{"formula": "ordered GaAl0.5In0.5O3", "sg": "R3", "xc": "DFT (PBE)", "energy of mixing from GaAlO3 and GaInO3 in the R-3 structure [meV/atom]": 29.34}